Compound & Space group & Functional & Result \\
\hline
monoclinic ZrTi$_{2}$Pd$_{4}$As$_{4}$ & Pm & r²SCAN & ħω_p 0.87 eV; square root of the mean-square Fermi velocity 1.87 ×10⁵ m/s; ρ$_{0λ}$ product 137 ×10⁻¹⁶ Ω m²; lowest free-carrier plasma energy 0.63 eV; plasma frequency along the direction where it is highest 0.97 eV; figure of merit ρλ along the optimal transport axis 103 ×10⁻¹⁶ Ω m² \\
hexagonal Sr$_{3}$RuN$_{3}$ & P6$_{3}$/m & r²SCAN & ħω_p 0.96 eV; square root of the mean-square Fermi velocity 2.03 ×10⁵ m/s; ρ$_{0λ}$ product 121 ×10⁻¹⁶ Ω m²; lowest free-carrier plasma energy 0.59 eV; plasma frequency along the direction where it is highest 1.44 eV; figure of merit ρλ along the optimal transport axis 53.6 ×10⁻¹⁶ Ω m² \\
orthorhombic LiNb$_{4}$O$_{6}$ & Pmmm & r²SCAN & ħω_p 3.33 eV; square root of the mean-square Fermi velocity 4.69 ×10⁵ m/s; ρ$_{0λ}$ product 21.7 ×10⁻¹⁶ Ω m²; lowest free-carrier plasma energy 3.23 eV; plasma frequency along the direction where it is highest 3.43 eV; figure of merit ρλ along the optimal transport axis 20.6 ×10⁻¹⁶ Ω m² \\
monoclinic Ca$_{2}$PtAu & P2$_{1}$/m & r²SCAN & ħω_p 4.31 eV; square root of the mean-square Fermi velocity 6.96 ×10⁵ m/s; ρ$_{0λ}$ product 19.6 ×10⁻¹⁶ Ω m²; lowest free-carrier plasma energy 3.42 eV; plasma frequency along the direction where it is highest 5.02 eV; figure of merit ρλ along the optimal transport axis 14.8 ×10⁻¹⁶ Ω m² \\
Nb9Ni4Si & I4/mcm & r²SCAN & ħω_p 2.09 eV; square root of the mean-square Fermi velocity 1.59 ×10⁵ m/s; ρ$_{0λ}$ product 20.5 ×10⁻¹⁶ Ω m²; lowest free-carrier plasma energy 1.66 eV; plasma frequency along the direction where it is highest 2.76 eV; figure of merit ρλ along the optimal transport axis 13.5 ×10⁻¹⁶ Ω m² \\
RhPtAgSn & F-43m & r²SCAN & ħω_p 5.81 eV; square root of the mean-square Fermi velocity 5.69 ×10⁵ m/s; ρ$_{0λ}$ product 9.67 ×10⁻¹⁶ Ω m² \\
monoclinic Au$_{2}$InGa$_{2}$ & P2$_{1}$/m & r²SCAN & ħω_p 5.71 eV; square root of the mean-square Fermi velocity 9.54 ×10⁵ m/s; ρ$_{0λ}$ product 15.4 ×10⁻¹⁶ Ω m²; lowest free-carrier plasma energy 4.78 eV; plasma frequency along the direction where it is highest 6.61 eV; figure of merit ρλ along the optimal transport axis 12.2 ×10⁻¹⁶ Ω m² \\
cubic ScMgPtAu & F$\bar{4}$3m & r²SCAN & ħω_p 7.15 eV; square root of the mean-square Fermi velocity 8.71 ×10⁵ m/s; ρ$_{0λ}$ product 8.56 ×10⁻¹⁶ Ω m² \\
Sr3Cu4Si4 & Immm & r²SCAN & ħω_p 3.89 eV; square root of the mean-square Fermi velocity 5.25 ×10⁵ m/s; ρ$_{0λ}$ product 17.7 ×10⁻¹⁶ Ω m²; lowest free-carrier plasma energy 3.14 eV; plasma frequency along the direction where it is highest 4.51 eV; figure of merit ρλ along the optimal transport axis 13.9 ×10⁻¹⁶ Ω m² \\
tetragonal Sc$_{5}$CoNi$_{4}$ & P4/mmm & r²SCAN & ħω_p 4.83 eV; square root of the mean-square Fermi velocity 4.70 ×10⁵ m/s; ρ$_{0λ}$ product 10.8 ×10⁻¹⁶ Ω m²; lowest free-carrier plasma energy 2.48 eV; plasma frequency along the direction where it is highest 5.66 eV; figure of merit ρλ along the optimal transport axis 8.29 ×10⁻¹⁶ Ω m² \\
tetragonal Na$_{2}$MgCrH$_{6}$ & P4/mmm & r²SCAN & ħω_p 2.66 eV; square root of the mean-square Fermi velocity 6.61 ×10⁵ m/s; ρ$_{0λ}$ product 48.0 ×10⁻¹⁶ Ω m²; lowest free-carrier plasma energy 0.10 eV; plasma frequency along the direction where it is highest 3.26 eV; figure of merit ρλ along the optimal transport axis 32.0 ×10⁻¹⁶ Ω m² \\
tetragonal ZrNi$_{4}$Zn$_{8}$ & I4/mmm & r²SCAN & ħω_p 3.88 eV; square root of the mean-square Fermi velocity 3.75 ×10⁵ m/s; ρ$_{0λ}$ product 13.4 ×10⁻¹⁶ Ω m²; lowest free-carrier plasma energy 3.45 eV; plasma frequency along the direction where it is highest 4.07 eV; figure of merit ρλ along the optimal transport axis 12.5 ×10⁻¹⁶ Ω m² \\
hexagonal CaCuP & P$\bar{6}$m2 & r²SCAN & ħω_p 2.67 eV; square root of the mean-square Fermi velocity 4.15 ×10⁵ m/s; ρ$_{0λ}$ product 33.0 ×10⁻¹⁶ Ω m²; lowest free-carrier plasma energy 2.11 eV; plasma frequency along the direction where it is highest 2.92 eV; figure of merit ρλ along the optimal transport axis 31.3 ×10⁻¹⁶ Ω m² \\
orthorhombic Ba$_{4}$Cu$_{3}$Al & Pmm2 & r²SCAN & ħω_p 2.38 eV; square root of the mean-square Fermi velocity 2.76 ×10⁵ m/s; ρ$_{0λ}$ product 26.2 ×10⁻¹⁶ Ω m²; lowest free-carrier plasma energy 1.81 eV; plasma frequency along the direction where it is highest 2.78 eV; figure of merit ρλ along the optimal transport axis 20.0 ×10⁻¹⁶ Ω m² \\
orthorhombic Sc$_{8}$Ru$_{2}$Al & Imm2 & r²SCAN & ħω_p 1.76 eV; square root of the mean-square Fermi velocity 1.93 ×10⁵ m/s; ρ$_{0λ}$ product 32.6 ×10⁻¹⁶ Ω m²; lowest free-carrier plasma energy 1.26 eV; plasma frequency along the direction where it is highest 2.07 eV; figure of merit ρλ along the optimal transport axis 25.9 ×10⁻¹⁶ Ω m² \\
tetragonal Y$_{4}$ScSe$_{5}$ & I4/m & r²SCAN & ħω_p 5.56 eV; square root of the mean-square Fermi velocity 7.16 ×10⁵ m/s; ρ$_{0λ}$ product 12.0 ×10⁻¹⁶ Ω m²; lowest free-carrier plasma energy 5.42 eV; plasma frequency along the direction where it is highest 5.82 eV; figure of merit ρλ along the optimal transport axis 11.1 ×10⁻¹⁶ Ω m² \\